First-principles data

Task: estimate the HSE06 result for neutral zinc on the cadmium site in MgCd6ZnSe8 in I-4m2, #119 (32-atom cell, μi = μi(pure element)) (remark: doubtful: it includes the strain energy of another functional's geometry).
Answer: energy of formation -0.1 eV